Computed values

Formula & Symmetry & Method & Result & lab value \\
\hline
hexagonal La(OH)3 & P63/m & r2SCAN shifted to the HSE06 gap & n$_{o}$(589 nm) 1.75; n (E ∥ c, λ = 589 nm) 1.78 & refractive index = 1.74 (at 589 nm, in the basal plane), refractive index = 1.768 (at 589 nm, along c) \\
BaSbAs & Amm2 & r2SCAN+rVV10 & N_5d(E$_{F}$) of Ba in states/(eV·Ba atom) 0.21; N_5s(E$_{F}$) of Sb in states/(eV·Sb atom) 0.006; N_5p(E$_{F}$) of Sb in states/(eV·Sb atom) 0.31; N_4s(E$_{F}$) of As in states/(eV·As atom) 0.028; N_4p(E$_{F}$) of As in states/(eV·As atom) 0.26 & - \\
Ba$_{2}$SnVO$_{6}$ & I4/mmm, No. 139 & hybrid DFT (HSE06) & computed direct gap E$_{g}$^dir 2.81 eV; computed E$_{g}$ (with SOC) 2.81 eV & - \\
Rb$_{3}$BiPu$_{3}$Se$_{8}$ & C2/m, No. 12 & r2SCAN+rVV10 & computed E$_{gap}$ 0.00 eV & - \\